* Ba2CoMoO6 (Fm-3m): DFT-PBE density 6.509 g/cc, average distance from each atom to its closest neighbor 2.150 Å, lattice constant a 8.124 Å, ⟨d⟩ from the Co site to its 6 NNs 2.113 Å; vs measured: a = 8.086 Å
* vacancy-ordered double perovskite Br6K2Sn (Fm-3m, No. 225), ε_biax = -1.6% in the (001) plane: DFT-r2SCAN density 3.792 g/cc, average distance from each atom to its closest neighbor 2.854 Å, shortest Br–neighbor distance in the first coordination shell 2.606 Å, largest Br–ligand distance in the first coordination shell 2.626 Å, ε_⊥ (normal to the (001) plane) 1.719 %; vs measured: unstrained Br6K2Sn (phase not stated): density = 3.783 g/cm³